DFT results

r²SCAN gives the (021) facet of monoclinic TaSi$_{15}$B$_{8}$P$_{8}$ [C2] a surface energy of 1.6 J/m2.
r²SCAN gives the (10$\bar{1}$1) facet of rhombohedral Hf$_{6}$Al$_{7}$ [R$\bar{3}$m] a surface energy of 1.9 J/m2.
r2SCAN+U predicts that the (010) facet of monoclinic K$_{2}$Ti$_{8}$O$_{17}$ [C2/m] has a surface energy of 0.8 J/m2.
r²SCAN gives the (311) facet of orthorhombic BaLaGa$_{3}$O$_{7}$ [Cmm2] a surface energy of 1.1 J/m2.
r2SCAN+rVV10 gives the (010) surface of SnXe7I8F56 [C2/m] (remark: perhaps lowered by a distortion) a surface energy of 0.2 J/m2.
r²SCAN predicts that the (100) surface of Ti2FeRu2Rh3B2 [Pbam] has a surface energy of 2.6 J/m2.
r²SCAN predicts that the (110) facet of monoclinic BaWTeO$_{5}$F$_{2}$ [P2$_{1}$/c] (remark: perhaps lowered by a distortion) has a surface energy of 0.4 J/m2.
r²SCAN predicts that the (132) facet of orthorhombic Ca$_{2}$AuZn$_{5}$ [Cmcm] has a surface energy of 0.8 J/m2.
r²SCAN predicts that the (0001) facet of trigonal BaSrLa$_{8}$Si$_{6}$O$_{26}$ [P3] has a surface energy of 0.9 J/m2.
r²SCAN gives the (01-12) surface of ScZrMnCo3 [R3m] a surface energy of 2.1 J/m2.
r²SCAN gives the (201) facet of orthorhombic Ag$_{2}$BeSiO$_{4}$ [Pca2$_{1}$] (remark: may be polar) a surface energy of 0.8 J/m2.
r²SCAN gives the (111) surface of Nb6RuZn [Pm-3] a surface energy of 2.5 J/m2.
RPBE gives the (110) facet of cubic CsK$_{2}$ [Fd$\bar{3}$m] a surface energy of 0.1 J/m2.
r²SCAN predicts that the (011) facet of orthorhombic YPdAu [Cmcm] has a surface energy of 1.1 J/m2.
r²SCAN gives the (110) surface of LuZrCN [P4/mmm] a surface energy of 1.6 J/m2.
r²SCAN predicts that the (20$\bar{2}$1) facet of hexagonal Er$_{3}$Rh$_{2}$In$_{3}$ [P$\bar{6}$2m] has a surface energy of 1.2 J/m2.
r2SCAN+rVV10 predicts that the (111) surface of YRu2CP [Cmcm] has a surface energy of 2.2 J/m2.
r²SCAN predicts that the (012) facet of triclinic Ag$_{4}$Cu$_{4}$Al$_{8}$OTe$_{15}$ [P1] has a surface energy of 0.3 J/m2.
r2SCAN+rVV10 predicts that the (010) facet of orthorhombic LiSn$_{2}$Se$_{3}$ [Immm] has a surface energy of 0.4 J/m2.
r²SCAN predicts that the (061) facet of orthorhombic Th$_{2}$Cu$_{2}$Tl [Cmmm] has a surface energy of 1.2 J/m2.
r2SCAN+rVV10 predicts that the (22$\bar{1}$) facet of monoclinic CsYI$_{4}$ [C2/c] has a surface energy of 0.2 J/m2.
r²SCAN predicts that the (11$\bar{2}$2) facet of trigonal Ti$_{2}$Co$_{3}$Sn [P$\bar{3}$m1] has a surface energy of 2.4 J/m2.
r2SCAN+rVV10 predicts that the (010) facet of monoclinic AgIn$_{2}$AsS$_{2}$ [Cc] has a surface energy of 0.6 J/m2.
r²SCAN gives the (112) facet of orthorhombic Ti$_{4}$Zn$_{3}$Ga [Pmmm] a surface energy of 1.8 J/m2.